{"compound": "thermal ALD of RuAl on Al-terminated RuAl(100) from Ru(C6H6)(chd), then AlH3(N(CH3)3)", "system": "doses: 10 Pa for 2 s then 100 Pa for 10 s, with 5 s purges, chd: 1,3-cyclohexadiene", "method": "a mean-field microkinetic model on rev-vdW-DF2 (worse than guessing on published processes)", "remark": "this model missed its lab check; growth from the precursor alone may be false; the model has no sink for the precursor's carbon, so any that stays limits growth; some by-products' volatility is assumed; no growth of RuAl, with solid C favoured; that may be false, as this functional puts deposition too far uphill; not yet steady", "net Al deposition per ALD cycle at 100 °C [atoms/nm²]": 0.0067, "net Ru deposition per ALD cycle at 100 °C [atoms/nm²]": 0.00}
{"compound": "thermal ALD of RhAl on Al/Rh-terminated RhAl(110) from Rh(Me-amd)(CO)2, then AlCl3, then H2", "system": "doses: 10 Pa for 2 s then 100 Pa for 10 s then 100 Pa for 10 s, with 5 s purges, Me-amd: N,N'-dimethylacetamidinate", "method": "a mean-field microkinetic model on optB88-vdW//rev-vdW-DF2 (worse than guessing on published processes)", "remark": "this model missed its lab check; growth from the precursor alone may be false; the precursor already loosens a ligand as it lands; the model has no sink for the precursor's carbon, so any that stays limits growth; unlimited, CVD-like growth from an endless supply of gas, off the film's composition, with solid C favoured", "net Al deposition per ALD cycle at 400 °C [atoms/nm²]": 1.3, "net Rh deposition per ALD cycle at 400 °C [atoms/nm²]": 16000}
{"compound": "CoAl deposition by thermal ALD with successive Co(C5H7O2)2, Al(CH3)2Cl and H2 exposures on CoAl(110) (mixed Al/Co termination)", "system": "doses: 10 Pa for 2 s then 100 Pa for 10 s then 100 Pa for 10 s, with 5 s purges, acac: acetylacetonate", "method": "a mean-field microkinetic model on RPBE//rev-vdW-DF2 (worse than guessing on published processes)", "remark": "this model missed its lab check; the model has no sink for the precursor's carbon, so any that stays limits growth; no growth of CoAl, with solid C favoured; that may be false, as this functional puts deposition too far uphill", "net Al deposition per ALD cycle at 100 °C [atoms/nm²]": 0.00, "net Co deposition per ALD cycle at 100 °C [atoms/nm²]": 0.00, "net Al deposition per ALD cycle at 200 °C [atoms/nm²]": 0.00, "net Co deposition per ALD cycle at 200 °C [atoms/nm²]": 0.00}
{"compound": "thermally driven atomic layer deposition of TiAl on (110)-oriented, aluminum-terminated gamma TiAl via successive TiCl4, Al(CH3)3 and H2 exposures", "system": "doses: 10 Pa for 2 s then 100 Pa for 10 s then 100 Pa for 10 s, with 5 s purges", "method": "a mean-field microkinetic model on rev-vdW-DF2 (worse than guessing on published processes)", "remark": "this model missed its lab check; saturation is unsure, as dense layers rebuild the surface; no growth of TiAl, with solid C favoured; that may be false, as this functional puts deposition too far uphill", "net Al deposition per ALD cycle at 400 °C [atoms/nm²]": 0.00, "net Ti deposition per ALD cycle at 400 °C [atoms/nm²]": 0.00}
{"compound": "thermally activated (plasma-free) ALD of IrAl on IrAl(110) exposing both Al and Ir, half-cycles in the order Ir(CH2CHCH2)3, AlH(CH3)2", "system": "doses: 10 Pa for 2 s then 100 Pa for 10 s, with 5 s purges", "method": "a mean-field microkinetic model on RPBE//rev-vdW-DF2 (worse than guessing on published processes)", "remark": "this model missed its lab check; the model has no sink for the precursor's carbon, so any that stays limits growth; no growth of IrAl, with solid C favoured; that may be false, as this functional puts deposition too far uphill", "net Al deposition per ALD cycle at 100 °C [atoms/nm²]": 0.00, "net Ir deposition per ALD cycle at 100 °C [atoms/nm²]": 0.00, "net Al deposition per ALD cycle at 200 °C [atoms/nm²]": 0.00, "net Ir deposition per ALD cycle at 200 °C [atoms/nm²]": 0.00, "net Al deposition per ALD cycle at 300 °C [atoms/nm²]": 0.00, "net Ir deposition per ALD cycle at 300 °C [atoms/nm²]": 0.00}
{"compound": "thermal ALD of CuAl2 on Al-terminated θ-CuAl2(001) from [Cu(iPr-amd)]2, then Al(CH3)3, then H2", "system": "doses: 10 Pa for 2 s then 100 Pa for 10 s then 100 Pa for 10 s, with 5 s purges, iPr-amd: N,N'-diisopropylacetamidinate", "method": "a mean-field microkinetic model on rev-vdW-DF2 (worse than guessing on published processes)", "remark": "this model missed its lab check; the precursor already loosens a ligand as it lands; the model has no sink for the precursor's carbon, so any that stays limits growth; saturation is unsure, as dense layers rebuild the surface; no growth of CuAl2, with solid AlN favoured; that may be false, as this functional puts deposition too far uphill", "net Al deposition per ALD cycle at 100 °C [atoms/nm²]": 0.00, "net Cu deposition per ALD cycle at 100 °C [atoms/nm²]": 0.00}
{"compound": "thermal ALD of Al3Ti on Al-terminated Al3Ti(110) from Ti(CH3CH(CH3)O)4, then Al(CH3CH(CH2)CH3)3", "system": "doses: 10 Pa for 2 s then 100 Pa for 10 s, with 5 s purges", "method": "a mean-field microkinetic model on r2SCAN+rVV10//rev-vdW-DF2 (worse than guessing on published processes)", "remark": "this model missed its lab check; the model has no sink for the precursor's carbon, so any that stays limits growth; saturation is unsure, as dense layers rebuild the surface; the cycles deposit an excess of the co-reactant's metal, with solid C favoured; the co-reactant alone keeps depositing its own metal", "net Al deposition per ALD cycle at 300 °C [atoms/nm²]": 1.1, "net Ti deposition per ALD cycle at 300 °C [atoms/nm²]": 0.00}
{"compound": "ABC-type thermal ALD of Al3Ta (A = Ta(CH3O)5, B = Al(N(CH3)2)3, C = H2) on Al3Ta(110) with Al termination", "system": "doses: 10 Pa for 2 s then 100 Pa for 10 s then 100 Pa for 10 s, with 5 s purges", "method": "a mean-field microkinetic model on RPBE//rev-vdW-DF2 (worse than guessing on published processes)", "remark": "this model missed its lab check; the model has no sink for the precursor's carbon, so any that stays limits growth; saturation is unsure, as dense layers rebuild the surface; no growth of Al3Ta, with solid Ta2C favoured; that may be false, as this functional puts deposition too far uphill", "net Al deposition per ALD cycle at 100 °C [atoms/nm²]": 0.00, "net Ta deposition per ALD cycle at 100 °C [atoms/nm²]": 0.00}
{"compound": "thermal ALD of NiAl on Al/Ni-terminated NiAl(110) from Ni(acac)2, then Al(CH3CH(CH2)CH3)3", "system": "doses: 10 Pa for 2 s then 100 Pa for 10 s, with 5 s purges, acac: acetylacetonate", "method": "a mean-field microkinetic model on RPBE//rev-vdW-DF2 (worse than guessing on published processes)", "remark": "this model missed its lab check; the model has no sink for the precursor's carbon, so any that stays limits growth; no growth of NiAl; that may be false, as this functional puts deposition too far uphill", "net Al deposition per ALD cycle at 100 °C [atoms/nm²]": 0.00, "net Ni deposition per ALD cycle at 100 °C [atoms/nm²]": 0.00, "net Al deposition per ALD cycle at 200 °C [atoms/nm²]": 0.00, "net Ni deposition per ALD cycle at 200 °C [atoms/nm²]": 0.00, "net Al deposition per ALD cycle at 300 °C [atoms/nm²]": 0.00, "net Ni deposition per ALD cycle at 300 °C [atoms/nm²]": 0.00}
{"compound": "thermal ALD of Al3Sc on Al/Sc-terminated Al3Sc(111) from Sc(Me-amd)Cp2, then Al(CH3)3, then H2", "system": "doses: 10 Pa for 2 s then 100 Pa for 10 s then 100 Pa for 10 s, with 5 s purges, Me-amd: N,N'-dimethylacetamidinate", "method": "a mean-field microkinetic model on RPBE//rev-vdW-DF2 (worse than guessing on published processes)", "remark": "this model missed its lab check; the model has no sink for the precursor's carbon, so any that stays limits growth; saturation is unsure, as dense layers rebuild the surface; no growth of Al3Sc; that may be false, as this functional puts deposition too far uphill", "net Al deposition per ALD cycle at 100 °C [atoms/nm²]": 0.00, "net Sc deposition per ALD cycle at 100 °C [atoms/nm²]": 0.00}